The etch step (*O)2Si(OH)2 + H2O(g) → (*O)Si(OH)3 + *OH (H2O breaking the Si-O back bond, with a neighbouring group of the surface as the proton's relay; once the site has reacted with 1 H2O) on low quartz SiO2(10-10) with 7.6 vicinal silanols per square nanometre (periodic slab with a lateral area of 1.31 nm²) was studied in r2SCAN+rVV10 (remark: this method missed its lab check on barriers; a higher saddle may lie on the way), where its ΔE‡ relative to the adsorbed reactants equals 1.63 eV, its saddle-point energy relative to the separated-reactant asymptote equals 0.95 eV and its ΔE‡_rev equals 0.97 eV.

Within RPBE//r2SCAN+rVV10, the reaction Si-H* + CoCp(CO)2 → Si-Co(CO)2* + CpH (ligand exchange on a hydrogen-ended surface) on Si(100)-(2×1):H, one H per surface dimer atom (1.18 nm² slab cell) (remark: not checked against measurements; the saddle covers only part of the step) is found to have a forward reaction barrier from the adsorbed state of 1.63 eV, a ΔETS with reactants at infinite separation as reference of 1.97 eV, an Eb,rev referenced to the adsorbed products of 1.49 eV and an overall activation energy, largest rise from any state to a later one, with desorption included of 1.97 eV.

The etch step I(g) → I (on the site's own Ge), with none of the surface's bonds parted (the first reaction of I• near the Ge-Ge back bond of (*Ge)3GeI) on H-terminated Ge(111) with one H per top-layer Ge atom (lateral cell area of 1.25 nm²) was studied in HSE06-D3(BJ)//r2SCAN+rVV10 (remark: this method missed its lab check on barriers; a barrierless path may exist; a lower path may exist; another bond may react more easily; its electronic state is in doubt; semilocal DFT tends to lower or remove radicals' barriers; the saddle may be that of another motion), where its intrinsic barrier from the adsorbed state equals 0.54 eV.